Simulation summary

At the transition-state theory on r²SCAN+rVV10 level, the reaction N-H* + MoF6 → N-MoF5* + HF at a full inhibitor layer of acetic acid (bound by AcOH + NH2* → C2H3O2* + NH3; 4.3 per nm²) on a-Si3N4 with 4.3 NH2/nm² and 4.3 NH/nm² (1.16 nm² supercell, gas pressure 10 Pa) (remark: not checked against measurements; its edge-sharing tetrahedra may be unusually reactive; one patch of a glass that a learned potential made; the slab has a lower form; with estimated vibrations) shows an Arrhenius activation energy for reaction from the adsorbed state (400 °C) of 0.91 eV, a log₁₀ of the Arrhenius prefactor for the surface reaction starting from the adsorbed state, in s⁻¹, at 400 °C of 11.2, a log10 of the rate constant from the adsorbed state in s⁻¹ at 400 °C of 4.4, a base-10 logarithm of the reverse rate coefficient in s⁻¹ at 400 °C of 3.1, a −k_B d ln k_des/d(1/T) of the gaseous product at 400 °C of 0.47 eV and a log10 of the prefactor of desorption of the gaseous product in s⁻¹ at 400 °C of 15.5. According to B2GP-PLYP-D3(BJ)//ωB97X-D3(BJ), the gas-phase dissociative electron attachment e⁻ + TaEtCl2 → TaCl2⁻ + C2H5 (remark: not checked against measurements; a ground state's spin is unsure) has a 0 K thermochemical limit for the reaction of 1.32 eV. At the r²SCAN level, O at the (10-11)[1-210] symmetric tilt grain boundary in hcp Ti (one solute atom per 0.78 nm²) (remark: only its sign was checked against measurements; the host has moments that may be an artifact) shows a Rice-Wang strengthening energy per solute atom (positive = strengthening, negative = embrittling), solute left at its as-cleaved site of -0.10 eV and a solute-induced change in work of separation, without solute migration to a more stable surface site of -0.02 J/m^2. At the rev-vdW-DF2 on r²SCAN+rVV10 geometries level, Ru adatom on free-standing single-layer 1T-PtSe2 with a V_Pt monovacancy (remark: not checked against measurements; a trap on the path costs more to leave; from below, a trap on the path costs more to leave; assumes that the spin changes freely) shows a top-to-bottom penetration barrier (E_b) from the as-landed adsorbed state of 1.14 eV and a through-layer migration barrier for an atom landing on the lower face, relative to its landing site of 3.52 eV. At the RPBE//rev-vdW-DF2 level, Mo(CO)2(a) → Mo(CO)(a) + CO(a) on nitrogen-precovered molybdenum (321) at 10.8 N nm⁻² (lateral cell area: 1.11 nm²) (remark: the layer has a lower arrangement that the search missed; the surface itself rearranges; the layer rearranges into a higher form than its reference, and a lower one may exist; the search may have missed a lower arrangement of the layer; only an estimate, as no saddle converged) shows a change in apparent activation energy relative to the clean surface, both measured from the gas phase of 1.14 eV. At the rev-vdW-DF2 on r²SCAN+rVV10 geometries level, Cu adatom on a free-standing h-BN monolayer with a 21.8° 5-7 grain boundary with B-B bonds (remark: the same calculation in r2SCAN+rVV10 missed its lab check) shows an E_ads at the most favorable site, referenced to the isolated atom, positive for binding of 1.04 eV, a transition-state energy for penetration relative to the free atom of 2.32 eV, a ΔE_min (ref. adatom on pristine sheet) of -0.69 eV and a ΔE_TS for passing through the sheet (ref. adatom on pristine sheet) of 2.67 eV. According to ωB97M-V/SMD//B3LYP-D4, the third transition state for Ge–O bond cleavage in Ge(OH)2F-OGe(OH)3 (GeO2 cluster model) by H3PO4 in water (3 further explicit waters, etchant at 1 mol/L, associative path; at this point: Ge-O breaks) has a Wiberg bond index (WBI) for the Ge-O bond to the departing group of 0.07, a partial charge on the central Ge from IAO population analysis of 1.84 e and an IAO charge on the leaving O of -0.86 e. According to PBE0-D3(BJ)//ωB97X-D3(BJ), the gas-phase dissociative ionization e⁻ + SbHMe → SbMe + H⁺ + 2 e⁻ (remark: not checked against measurements) has a 0 K thermochemical limit for the reaction of 16.19 eV. According to r²SCAN+rVV10, (0001)-oriented wurtzite AlN between short-circuited silicon-terminated NiSi2(111) electrodes (8 cation planes thick, fluorite-type NiSi2 strained to fit the film, abrupt single-domain model, at the interface that the polarization points toward) (remark: not checked against measurements; the electrode is strained by up to 5.8%; an electrode reconstructed) has an interface distance d from the film's terminal cations to the electrode's first atomic layer of 2.37 Å, an intralayer buckling of the electrode's 1st layer of 0.02 Å, an area-normalized Bader charge of the adjacent half-electrode of -5.86 e/nm², a mean N Bader charge (outermost N sites of the film) of -2.39 e and a z(outermost N) − z(outermost cations) in the film (z pointing outward) of -0.61 Å. According to r²SCAN+rVV10, a full inhibitor layer of (dimethylamino)trimethylsilane (bound by SiMe3(NMe2) + H* → SiC3H9* + C2H7N) on a-WO3 surface (4.1 OH nm⁻²) representing the native oxide of tungsten (inhibitor coverage 2.7 nm⁻² (molecules), 1.46 nm² cell) (remark: one patch of a glass that a learned potential made; sensitive to the site) has a mean interatomic distance of the Si-O bonds to the surface of 1.69 Å, a mean Bader charge of the largest adsorbed fragment of a molecule of 0.89 e and a dipole moment change per cell with respect to the uninhibited surface (positive end outward = positive) of 1.06 e Å. According to r²SCAN-D4//ωB97X-D3(BJ), gaseous AsH2(NEt2) (name: (diethylamino)arsine) (remark: not checked against measurements) has a vertical ionization potential of 7.98 eV. According to HSE06, the Pd_i defect in β-carborundum (in the energetically most favorable arrangement on its migration route) (remark: a rival form or path lies close; not checked against measurements) has a diagonal component of the isotropic elastic dipole tensor, P_11 = P_22 = P_33 (charge state 0, positive for lattice expansion) of 25.2 eV. According to HSE06 on r²SCAN+rVV10 geometries, tetragonal (P42/nmc) HfO2 with Yb on 18.8% of the cation sites and compensating vacancies on 4.69% of the O sites (stress-free, one quasi-random Hf26Yb6O61 cell) (remark: the same calculation in r2SCAN+rVV10 missed its lab check; the polar phase is strongly distorted; a more distorted form of the stress-free polar phase is lower; the tetragonal cell is distorted, and is tetragonal only on average; nearer to cubic than to tetragonal) has an energy difference from the polar Pca2_1 phase, E − E(Pca2_1) of -37.3 meV per formula unit. At the ωB97M-V/SMD//B3LYP-D4 level, the first transition state for cleavage of the Ge–Si bond in the SiGe cluster model Ge(SiH3)(OH)2-SiH3 by HF2⁻ in aqueous solution (4 further explicit waters, etchant at 1 mol/L, direct path with no adduct; at this point: Ge-F forms and Ge-Si breaks) shows a Wiberg bond index (WBI) for the Ge-Si bond to the departing group of 0.07, a partial charge on the central Ge from IAO population analysis of 1.33 e, an IAO charge on the leaving Si of -0.29 e and a Ge-F WBO (bond being formed) of 0.55. According to r²SCAN, a peroxide O-O dimer (self-trapped holes, defect charge +2) in amorphous Ga-Zn-O (2:1 Ga:Zn) (charge +2, as a peroxide ion, with O bonded to Ga at 1.94 Å, Zn at 2.04 Å, and O bonded to Ga at 2.05 Å, Zn at 2.06 Å, Zn at 2.33 Å) (remark: a learned potential made the glass; the holes would rather be in the valence band) has a distance between the two bonded oxygen atoms of 1.497 Å, a highest harmonic wavenumber of the defect with the host atoms frozen of 825 cm⁻¹ and an average Bader charge of those O atoms of -0.71 e. According to r²SCAN+rVV10, a free-standing (011) film of 8 cation layers cut from monoclinic (P21/c) Hf0.5Zr0.5O2 (Hf and Zr in alternate planes, with 4 H2O taken up on each face per 38 Å² cell) (remark: not checked against measurements) has a diagonal component of the surface stress tensor along the 5.11 Å cell edge (tension positive) of 0.01 N/m, a surface stress σ_s perpendicular to the 5.11 Å cell vector (negative if compressive) of 0.24 N/m and an unsigned shear surface stress along the cell's 5.11 Å side of 0.31 N/m. According to HSE06 on r²SCAN geometries, an O atom (bonded to 2 In and 1 Zn; 2.64 Å from the defect) at interstitial H (charge -1; as H on metal; nearest metals Ga at 1.6 Å, Zn at 2.0 Å, Ga at 2.7 Å, Ga at 2.8 Å and Zn at 3.0 Å) in amorphous phase of InGaZnO4 (3 K/ps quench) (remark: such values missed their lab check; a learned potential made the glass; usually not the lowest form at this charge) has a C_Q (e²qQ/h) of ¹⁷O of 4.58 MHz. At the PBEsol level, Zr9Pt11 (I4/m) (r2SCAN structure) shows a ⟨v_F⟩ of 2.73 ×10⁵ m/s. At the r²SCAN+rVV10 level, AlHMe2 adsorbed on bare NiAl(110) (not dissociated, surface concentration 1.08E14 cm-2) (remark: partly dissociated, with a bond stretched by over 18%) shows a net Bader charge of the adsorbate of 0.26 e and an adsorbate-induced work function change of -0.16 eV. At the scalar-relativistic MP2 level, an isolated pair of neutral Se and Os atoms (lowest electronic state found, relative to the separate atoms) (remark: not checked against measurements) shows a two-body interaction energy at 0.5 Å separation of 3055.9 eV, a two-body interaction energy at 0.6 Å separation of 1593.6 eV, a two-body interaction energy at 0.7 Å separation of 888.2 eV, a two-body interaction energy at 0.8 Å separation of 527.2 eV, a two-body interaction energy at 0.9 Å separation of 324.5 eV and a two-body interaction energy at 1 Å separation of 202.9 eV. At the HSE06 (partly with r²SCAN force constants) + T-matrix and Boltzmann transport level, the Se_Si defect in elemental silicon-I (charge state +2, free-carrier scattering neglected, defect concentration 1 × 10²⁰ cm⁻³) (remark: the same calculation in r2SCAN missed its lab check on dopants that give free carriers; from a small supercell, whose images affect the defect strongly) shows a phonon thermal conductivity at room temperature with mean free paths limited to 20 nm by boundary scattering of 13.9 W/m-K, a phonon thermal conductivity at room temperature with mean free paths limited to 100 nm by boundary scattering of 26.7 W/m-K and a phonon thermal conductivity at room temperature with mean free paths limited to 1000 nm by boundary scattering of 44.2 W/m-K. According to PBEsol, C15 Al2Ca (Fd-3m, no. 227) (remark: not checked against measurements) has a ballistic-limit conductance per cross-sectional area, current crossing the (001) plane of 0.667 ×10¹⁵ S/m², a ballistic-limit conductance per cross-sectional area, current crossing the (110) plane of 0.663 ×10¹⁵ S/m², a ballistic-limit conductance per cross-sectional area, current crossing the (111) plane of 0.617 ×10¹⁵ S/m² and a direction-averaged specific Sharvin conductance of 0.660 ×10¹⁵ S/m². According to r²SCAN+rVV10, Mo single atom on free-standing 1L h-BN with a four-atom vacancy cluster (one N plus three neighbours) whose 6 rim atoms are substituted by O (at the first-order saddle point of the penetration path) (remark: the top is a crossing of two electronic states) has a ΔE_def(sheet) of 0.10 eV. At the HISS level, the Sb_Al defect in alpha-aluminium oxide (R-3c, no. 167) (total spin moment of 1 μB in the +1 charge state and 0 μB in the 0 charge state) (remark: one charge is never the lowest (negative U); such barriers missed their lab check, and real ones can be far lower) shows a classical thermal barrier for electron capture from the 1D configuration-coordinate model, starting charge state +1 of 1.23 eV, a nonradiative electron capture barrier in the Marcus approximation, charge state +1 before capture of 1.41 eV, a classical thermal barrier for hole capture from the 1D configuration-coordinate model, starting charge state 0 of 2.17 eV and a Marcus barrier height for hole trapping at the defect with charge 0 of 1.49 eV.